Computed values

The reaction C3H8(g) → CH(CH3)2* + H* (dissociative adsorption) at two neighbouring atoms of a step's edge (bare C and bare C) on otherwise H-passivated 4H-SiC(0001) surface with bilayer-high steps (2.62 nm² cell) was studied in r²SCAN+rVV10, where its R(C-C) in the transition-state geometry, new bond equals 4.00 angstrom, its TS distance between the H and C atoms that become bonded equals 1.41 angstrom, its d(C–H) at the TS (bond cleaved) equals 1.39 angstrom and its lower bound on the TS imaginary frequency equals 1610 cm⁻¹.